[HSE] diamond cubic Si (space group Fd-3m), O on Si's site, net spin 1 μB at charge +1 and 0 μB at charge 0 (remark: it has rearranged away from the named sites; a lower electronic state was found; one vibration describes it poorly; from an extrapolated curve; such barriers missed their lab check, and real ones can be far lower): activation barrier for capture of a hole at charge 0, Marcus model = 0.09 eV
[HISS] monoclinic HfO2 (space group P2_1/c), (Zr_Hf + Zr_Hf) complex, net magnetization 0 μB (q = 0), 1 μB (q = -1) (remark: from an extrapolated curve; such barriers missed their lab check, and real ones can be far lower): Marcus-theory energy barrier to electron capture, initial charge 0 = 0.09 eV